## MoC (P-6m2), C-site Zn
DFT-r2SCAN results
Bader charge of Zn: -0.22 e
magnetic moment of Zn: 0 μB
relaxation volume: 10.5 Å³
shortest Zn-Mo distance: 2.33 Å
shortest Zn-C distance: 2.80 Å

## Os (P6₃/mmc), substitutional Zn impurity
DFT-r2SCAN results
Bader charge of Zn: 0.49 e
magnetic moment of Zn: 0 μB
relaxation volume: 0.0 Å³
shortest Zn-Os distance: 2.70 Å

## ZnSe, vacancy–vacancy defect pair (V_Se–V_Se), charge +2, atom: Zn with 3 Se at 2.36 to 2.38 Å, 3.1 Å from the defect
DFT-r2SCAN results
Bader charge of Zn (ground state): 0.77 e
change in the Bader charge of Zn (from the perfect crystal): -0.03 e